Simulation summary

ScCoGe (#62) was studied in DFT-r2SCAN, where its atomic volume equals 15.4 Å³ per atom. SrEr2O4 (#62) was studied in r2SCAN, with faces that a learned potential relaxed and DFT didn't, where its formation energy of a 5 nm nanoparticle from MLIP-relaxed slabs (no DFT relaxation) equals -3.551 eV/atom.